Simulation summary

* MnCu14Zn (Amm2): DFT-r2SCAN lattice parameter a 8.308 Å, length of lattice vector b 5.143 Å, lattice parameter c 8.834 Å
* Yb₂CdS₄ (I4₁/amd), point defect In(Cd), site fraction 1/4: vdW-DF2 density of states within about 0.4 eV of the Fermi energy 0.079 states/eV per atom
* B4AsP3 (P-43m): GFN1-xTB (tight binding) empirically predicted hardness HV 20.06 GPa, longitudinal wave velocity of the polycrystalline aggregate 9.696 km/s, aggregate shear-wave velocity VS 6.096 km/s, elastic Debye temperature θD 866.7 K
* Rb₃AuI₂ (I4/mmm): PET-MAD-S 1.6+D3(BJ) (machine-learned potential) bulk elastic modulus 11 GPa
* Ta₆W₅Al (Immm): EAM (force field) bulk elastic modulus 201 GPa
* Ir3Zn (P-6m2): DFT-r2SCAN lattice parameter a 2.738 Å, lattice parameter c 8.696 Å
* LaPt₄Zn₂Al (R3̄m), (101̄0)-oriented surface, t_film = 4.9 Å: DFT-PBEsol surface energy γ 1.43 J/m^2
* double perovskite Ba₂MgMoO₆: DFT-r2SCAN bulk elastic modulus 136 GPa
* SrCuAs (P6̄m2), (112̄0)-oriented surface, t_film = 4.2 Å: DFT-PBEsol calculated band gap 0.39 eV
* Mg₂NiCu (Fm3̄m), point defect Au(Cu), site fraction 1/8: DFT-PBEsol substitution energy E_sub -1.01 eV
* ordered W₀.₅Mo₀.₅Ge₂ (Cmmm), neutral point defect V(W), 36-atom host supercell, chemical potentials taken from the elemental phases: r2SCAN+SOC ΔEf 1.57 eV
* Ta₂Nb₂N₅ (Cm): PET-MAD-S 1.6 (machine-learned potential) ΔEf -1.28 eV atom⁻¹
* SnHfSe3 (P21/m): N12-SX calculated smallest direct gap 0.586 eV
* LaRh₂ZnSi (P4/nmm), neutral point defect Hᵢ, 30-atom host supercell, chemical potentials taken from the elemental phases: DFT-PBEsol ΔEf -0.04 eV
* MgMnGe (P4/nmm), (100)-oriented surface, t_film = 9.6 Å: DFT-r2SCAN (remark: doubtful) work function φ 4.14 eV
* TaPt₄ (I4/m), (101)-oriented surface, t_film = 13.3 Å: DFT-HSE06 work function φ 4.98 eV